{"formula": "wurtzite aluminum nitride", "sg": "P63mc", "case": "Hf_Al-N_i pair, charge +1, spin 1/2, about C1 symmetry, nucleus: Al with 4 N at 1.85 to 1.87 Å, 2.75 Å from the atom with the most spin", "xc": "DD-PBE0 on HSE06 geometries", "remark": "the isotropic part lacks core polarization", "isotropic component of the aluminum-27 hyperfine interaction [MHz]": 57.7, "²⁷Al anisotropic hyperfine constant b (A∥ = a + 2b) [MHz]": 7.30}